formula & space group & case & functional & remark & result \\
\hline
[WOCl$_2$(OH)$_2$(H$_2$O)]⁻ + e⁻ ⇌ [WCl$_2$(OH)$_4$]²⁻ (aq) & - & - & r²SCAN-D4/SMD//B3LYP-D4 with 12 explicit outer waters & the method's mean absolute error on like measurements is 0.30 V & standard reduction potential vs. SHE -1.03 V \\
4H-SiC & P63mc & Sc on Si's site next to Si on C's site, 4H polytype, charge 0, spin 1/2, on the quasi-cubic site of C and the quasi-cubic site of Si, about C3v symmetry, nucleus: Sc with 4 C at 2.07 to 2.28 Å and 4 Si at 2.53 to 2.63 Å, part of the defect, 2.53 Å from the atom with the most spin & HSE06 hybrid DFT & not checked against measurements & ⁴⁵Sc quadrupolar coupling constant C$_Q$ -29.2 MHz; nuclear quadrupole coupling asymmetry η 0.00 \\
bare, unpassivated (111) Cu$_2$O & - & C atom (in C2H5; bonded to 2 H and C, and to O of the surface) of reacted AlEt3 (split into C4H10Al (on Cu and O) and C2H5O (with O from the slab, with no bond to the surface)), coverage 0.81 per nm² & r²SCAN ΔSCF on r²SCAN+rVV10 geometries & its lab check passed, but had no case like this; another termination may be more stable; the surface is metastable, as it has a lower form; other products may be lower; less sure, as electrons probably drifted into a level that the hole pulls down & E$_B$(C 1s) (adsorbate-free surface E$_{vac}$ = 0, calibrated to one experimental line) 291.76 eV \\
amorphous In-Zn oxide (In:Zn = 2:1) & - & O atom (bonded to 3 In and 1 Zn; 3.23 Å from the defect) at an O vacancy holding two H (charge +2; as one H on metal and a hydroxyl; the missing O was bonded to 4 In; nearest metals In at 2.1 Å, In at 2.3 Å, In at 2.3 Å, In at 2.7 Å and Zn at 3.7 Å) & r2SCAN meta-GGA & not checked against measurements; a learned potential made the glass; without the cell's charged background, about 0.2 eV higher per unit of positive charge; with the core hole its sign may differ & O 1s BE shift (initial state only) vs. mean O BE of the defect-free film 0.19 eV; initial-state O 1s core-level binding energy shift relative to the same atom in the defect-free structure 0.10 eV \\